Simulation summary

crystal & space group & functional & principal EFG component V$_{zz}$ at the Sr site [×10²¹ V/m²] & Sr quadrupolar asymmetry parameter η$_Q$ & unsigned quadrupole coupling constant (QCC) of Sr [MHz] & position of the highest-frequency peak in the strontium NQR spectrum [MHz] & principal EFG component V$_{zz}$ at the Ru site [×10²¹ V/m²] & Ru quadrupolar asymmetry parameter η$_Q$ \\
\hline
Sr2Ru2CP2 & C2/m & r2SCAN & 3.13 & 0.28 & 23.1 & 3.82 & 1.87 & 0.86 \\